{"formula": "TiSi2 (111) [Fddd]/Si2N2O (010), lattice match 2", "xc": "r²SCAN+rVV10 with HSE06 band edges", "remark": "this method failed a lab check: a barrier's change between two metals on one substrate", "electron barrier [eV]": 4.01, "hole barrier [eV]": 2.64}
{"formula": "film of InSbS3 (001) on AgCu2PS4 (010)", "xc": "r²SCAN+rVV10", "work of separation [J/m²]": 0.237, "shortest distance across [Å]": 3.32, "interface dipole [eV]": 0.0796}
{"formula": "312 MAX phase SnTi3C2", "xc": "DFT-r2SCAN", "magnetic moment [μB per atom]": 0.00}
{"formula": "Rb2Se3 (010) on a tetragonal BaTiO3 (100) substrate", "xc": "r²SCAN+rVV10 with HSE06 band edges", "valence offset (film less substrate) [eV]": 1.84, "conduction offset (film less substrate) [eV]": 0.101}
{"formula": "LiZnP (110) on a Si (100) substrate, lattice match 4", "xc": "r²SCAN+rVV10 with HSE06 band edges", "valence offset (film less substrate) [eV]": -0.231, "conduction offset (film less substrate) [eV]": 0.506}
{"formula": "PtGe2 (101)/InGaO3 (10-10), lattice match 2", "xc": "r²SCAN+rVV10 with HSE06 band edges", "remark": "this method failed a lab check: a barrier's change between two metals on one substrate", "electron barrier [eV]": 0.207, "hole barrier [eV]": 3.09}
{"formula": "In2Nb2O7", "sg": "P1", "xc": "DFT-r2SCAN", "formation energy [eV per atom]": -2.23}
{"formula": "film of TiN (100) on PbS (100)", "xc": "r²SCAN+rVV10", "remark": "this method failed a lab check: work of separation", "work of separation [J/m²]": 0.923}
{"formula": "film of hexagonal MoS2 (0001) on SiC2N4 (111)", "xc": "r²SCAN+rVV10", "work of separation [J/m²]": 0.0561, "shortest distance across [Å]": 2.30, "interface dipole [eV]": -0.743}
{"formula": "SiO2/HfO2 (amorphous, oxide dipole layer with Ba/Y = 50/50)", "xc": "DFT-r2SCAN", "remark": "a learned potential made the glass", "threshold shift [V]": -1.09, "added thickness [Å]": 2.86, "energy per cation from its crystalline oxide [eV]": -0.833}
{"formula": "monolayer MoTe2 stacked on monolayer MoSeS", "xc": "HSE06 with r²SCAN's spin-orbit shift", "calculated lower sheet's gap [eV]": 1.94, "calculated upper sheet's gap [eV]": 1.37}
{"formula": "monoclinic YSrF5", "sg": "C2/c", "xc": "DFT-r2SCAN", "smallest cell that fits 4H-SiC(0001) within 2% [Å²]": 139, "strain at the best simple match to 4H-SiC(0001) [%]": 24.2}
{"formula": "In6WO12 (11-20) on a Cs2HgO2 (101) substrate, lattice match 2", "xc": "r²SCAN+rVV10 with HSE06 band edges", "valence offset (film less substrate) [eV]": -0.417, "conduction offset (film less substrate) [eV]": -0.104}
{"formula": "film of Hf3Si2 (110) on AlSb (110)", "xc": "r²SCAN+rVV10", "shortest distance across [Å]": 2.73, "interface dipole [eV]": -0.205}
{"formula": "film of Zr (10-10) on Cu (100), lattice match 4", "xc": "r²SCAN+rVV10", "work of separation [J/m²]": 3.43, "shortest distance across [Å]": 2.59, "contact potential [eV]": -0.896}
{"formula": "film of CaTi2O4 (001) on LiBr (110)", "xc": "r²SCAN+rVV10", "shortest distance across [Å]": 1.82, "interface dipole [eV]": -0.0942}